## ordered In0.75Ga0.25Se0.5S0.5 [No. 160], -1.5% [11-20] uniaxial strain
DD-RSH-CAM+SOC results
calculated smallest direct gap: 1.873 eV